Simulation summary

- Sc$_3$TaRh$_4$ (P4/mmm): DFT-r2SCAN first-neighbor distance r(Ta–Rh) 2.73 angstrom, first-neighbor distance r(Sc–Rh) 2.76 angstrom
- CaPd2Zn9 (I41/amd): DFT-r2SCAN Zn–Zn nearest-neighbor distance 2.55 angstrom, first-neighbor distance r(Pd–Zn) 2.59 angstrom, first-neighbor distance r(Ca–Zn) 3.29 angstrom
- Sc$_3$Ru$_3$Ge$_2$B (P$\bar{6}$2m): DFT-r2SCAN first-neighbor distance r(Ru–B) 2.30 angstrom, first-neighbor distance r(Sc–B) 2.58 angstrom, first-neighbor distance r(Ru–Ge) 2.69 angstrom
- CrVO$_3$ (C2): r2SCAN+U first-neighbor distance r(V–O) 1.94 angstrom, first-neighbor distance r(Cr–O) 1.95 angstrom